Simulation summary

When the Σ = 11 (332) boundary in molybdenum is calculated with LDA (SIESTA, unrelaxed, basis: double-ζ polarised, mesh ang: 28, transmission mesh ang: 130), the specific resistance is 0.826 fΩ m².